Compound & Symmetry & Case & measured & Theory & Remark & Electron affinity (EA) [eV] \\
\hline
tetragonal lead tin oxide PbSnO₂ & P4mm & two-dimensional structure, 3 ML & - & PBEsol & doubtful & 5.30 \\
hexagonal diamond silicon (101̄0) surface & P6₃/mmc & 10.0 Å film with H-terminated surfaces & - & PBEsol & - & 3.81 \\
magnesium zinc selenide MgZnSe₂ & - & slab cut parallel to the (112̄0) plane, roughly 10 Å in thickness, outermost Se sites occupied by O & - & PBEsol & - & 3.70 \\
rock-salt SrO & Fm-3m & (110) surface, 7.2 Å film & SrO (Fm-3m): electron affinity 1 eV & HSE06 & - & 1.22 \\